According to DFT-r2SCAN, AgCu5Sn2 (No. 25) has a density of states N(E) averaged over approximately EF ± 0.4 eV of 0.247 states/eV per atom.

At the PET-MAD-S 1.6 (machine-learned potential) level, InGaSbP (No. 160) (remark: doubtful: the cell and its end members may not have kept one structure) shows an enthalpy of mixing ΔH_mix from the R3m end members InGaP2 and InGaSb2 of 136.0 meV per atom.

According to vdW-DF, a neutral vacant molybdenum site (site 1 of 2) in NbWMo2Se8 (No. 25) (24-atom simulation cell) has a density of states N(E) averaged over approximately EF ± 0.4 eV of 0.603 states/eV per atom.

At the DFT-PBEsol level, a neutral Ga vacancy (site 2 of 6) in Ga6AsSb5 (Pm) (24-atom cell, from the pure elements) shows an E_form of 2.02 eV.

According to DFT-PBEsol, the (100) surface of TiTaGe2Si2 (C2) (10.6 Å film) has an electron work function of 4.36 eV.

At the DFT-HSE06 level, CdHgZnSe3 (No. 156) shows a computed E_gap of 0.97 eV.

According to DFT-PBEsol, a neutral vacant platinum site in L12-ordered Fe3Pt (Fe-rich environment, 32 atoms per supercell) has an E_form of 2.81 eV.

At the DFT-PBE level, Cs2SiAsP (Ima2) (remark: doubtful: it includes the strain energy of another functional's geometry) shows an enthalpy of mixing ΔH_mix from the Ibam end members Cs2SiP2 and Cs2SiAs2 of 2.629 meV per atom.